DFT results

When the band of the rock of NH2 bonded to Si (4 modes per cell) at the reacting site after the step N-H* + HfCl4 → N-HfCl3* + HCl on (101) surface of α-cristobalite SiO₂ with 4.9 NH₂ groups per nm² (cell covering 1.6 square nanometres) is calculated with r2SCAN+rVV10 (remark: such values missed their lab check in r2SCAN+rVV10; one of several forms of this termination; the product may have lower forms; less sure, as it couples to atoms that were held), the intensity-weighted average harmonic wavenumber is 865 cm⁻¹ and the harmonic frequency ω of the deuterated analog (D for H) is 653 cm⁻¹.
When the band of the wag of BH2 bonded to Si (one mode per cell) at the reacting site after the step BH3(g) → BH2* + H* (at an adatom and the nearest rest atom (bare Si and bare Si)) on clean Si(111)-2×2 with adatoms (cell covering 1.5 square nanometres) is calculated with r2SCAN+rVV10 (remark: the product may have lower forms), the harm. freq. is 879 cm⁻¹ and the harmonic frequency ω of the deuterated analog (D for H) is 698 cm⁻¹.